Simulation summary

LC-ωPBE predicts that Al2SbAs [P-4m2] (remark: doubtful: it includes the strain energy of another functional's geometry) has an energy of mixing from AlAs and AlSb in the F-43m structure of 40.13 meV/atom.

HSE06 gives Al4Sb3As [P-43m] (remark: doubtful: it includes the strain energy of another functional's geometry) an energy of mixing from AlAs and AlSb in the F-43m structure of 25.53 meV/atom.